Calculations on Mg30NiCoO32 (P4/mmm, #123) with r²SCAN+U yield a net moment of 0.02 μB per atom. With r2SCAN, we obtain for YSc3 (P6_3/mmc, #194) a colour CIELAB (L*) of 78, a colour CIELAB (a*) of 1, a colour CIELAB (b*) of -4 and a colour CIELAB (C*) of 4. Calculations on ordered Na0.375Li0.625Br (R-3m, #166) with r2SCAN yield an electron density of states mass of 0.35 m_e, an effective density of conduction states at 300 K of 5.2e+18 per cm³, a distance to the next conduction band of 1.01 eV, a hole mass of 2.0 m_e, a hole density of states mass of 7.4 m_e and an effective density of valence states at 300 K of 5e+20 per cm³. Calculations on Sc2CoPdC (P4/mmm, #123) with r2SCAN yield a log moment slope with log volume of 2.72 and a hydrostatic bulk modulus of 135 GPa.